Simulation summary

When the reaction Ru(C6H6)* → Ru(cyclo[CCHCHCHCHCH])* + H* on Al/Ru-terminated RuAl(110) is calculated with optB88-vdW//rev-vdW-DF2 (remark: the same calculation in rev-vdW-DF2 missed its lab check), the activation barrier from the adsorbed reactant is 1.02 eV.

When the surface reaction Ru(CH3)(CO)2_ads → Ru(CO)2_ads + CH3_ads over Ru(0001) is calculated with RPBE//rev-vdW-DF2 (remark: a ligand is bound by another atom than usual), the activation barrier from the adsorbed reactant is 0.58 eV.

When hydrogen transfer to the surface (Ta(CH3)3Cl2* → Ta(CH2)(CH3)2Cl2* + H*) on Si-terminated TaSi2(10-12) with an initial Si adatom density of 11.8 nm⁻² (cell cross-section 1.53 nm^2) is calculated with rev-vdW-DF2 (remark: this method missed its lab check on clean surfaces' barriers; the surface itself rearranges; only an estimate, as no saddle converged), the activation barrier from the adsorbed reactant is 1.35 eV, the energy of the transition state relative to the gas-phase reactant is 0.61 eV and the energy of the transition state less that on the clean surface, both relative to the gas is 1.33 eV.

We ran optB88-vdW//rev-vdW-DF2 on the reaction IrCp(CO)2* → Ir(cyclo[CCHCHCHCH])(CO)2* + H* on Ir(111) (remark: the same calculation in rev-vdW-DF2 missed its lab check; an adsorbate's ring lies on the surface, and has nearly left its metal) and found that its activation barrier from the adsorbed reactant is 0.80 eV.

When Si2H6* → 2 SiH3* over the (111) face of C54-structured TiSi2, Si-terminated and bearing 10.3 CH3 per nm² (cell cross-section 1.36 nm^2) is calculated with RPBE//rev-vdW-DF2 (remark: the surface itself rearranges; the layer rearranges into a lower form than its reference; an adsorbed state may be short-lived; the layer has a lower arrangement that the search missed; the barrier may be too high, as the path starts above the reactants' lowest state; the program warned about an electronic state; counts from the reactant's rearranged layer; the top may be too high, as its layer is in a higher form than the reactant's; may include a further rebuilding of the surface; the barrier may be too low, as DFT didn't follow the whole path; the reactant is unbound in this method, so this means little), the activation barrier from the adsorbed reactant is 3.45 eV.

When the step CHCHCHC* → CHCHC* + CH* on the tetragonal polymorph of MoSi2, (110) facet, Mo/Si-terminated is calculated with optB88-vdW//rev-vdW-DF2 (remark: the same calculation in rev-vdW-DF2 missed its lab check), the activation barrier from the adsorbed reactant is 1.41 eV.

When the reaction SiH2I2* → SiHI2* + H* on Ni-terminated δ-Ni2Si(100) (axes b < a < c) precovered with 2.9 CH2CHCH2 per nm² (cell cross-section 1.05 nm^2) is calculated with RPBE//rev-vdW-DF2 (remark: the layer rearranges into a higher form than its reference, and a lower one may exist; it may split as it lands; the top lies below the separated reactants or products), the activation barrier from the adsorbed reactant is 0.08 eV.

We ran RPBE//rev-vdW-DF2 on the reaction SiH2Cl2* → SiHCl2* + H* on Co/Si-terminated CoSi(100) precovered with 1.9 (Cp) per nm² (1.56 nm² cell) and found that its activation barrier from the adsorbed reactant is 0.27 eV, its reverse activation barrier from the separately adsorbed products is 0.20 eV and its energy of the transition state relative to the gas-phase reactant is -0.48 eV.

We ran RPBE//rev-vdW-DF2 on the reaction Al(C2H5)3* → Al(C2H5)2* + C2H5* on Al/Sc-terminated Al3Sc(111) precovered with 2.5 (Cp) per nm² (cell cross-section 2.03 nm^2) (remark: the surface itself rearranges; the reactant is unbound in this method, so this means little) and found that its activation barrier from the adsorbed reactant is 0.57 eV.

When the reaction Hf(CH3O)(MeCp)2(NH)* → Hf(CH3O)(MeCp)2* + NH* on Hf/N-terminated HfN(100) is calculated with r2SCAN+rVV10//rev-vdW-DF2 (remark: the same calculation in rev-vdW-DF2 missed its lab check), the activation barrier from the adsorbed reactant is 1.27 eV.

When the RhF6* → RhF5* + F* elementary reaction on Si-terminated MnP-type RhSi ((011) facet, axes b < a < c) with an H precoverage of 12.6 per nm² (cell cross-section 1.58 nm^2) is calculated with optB88-vdW//rev-vdW-DF2 (remark: the same calculation in rev-vdW-DF2 missed its lab check on clean surfaces' barriers; it may split as it lands), the activation barrier from the adsorbed reactant is 0.15 eV.

We ran r2SCAN+rVV10//rev-vdW-DF2 on the surface reaction CHC(O)O_ads → CO2_ads + CH_ads over Pt(111) (remark: the same calculation in rev-vdW-DF2 missed its lab check) and found that its activation barrier from the adsorbed reactant is 0.71 eV.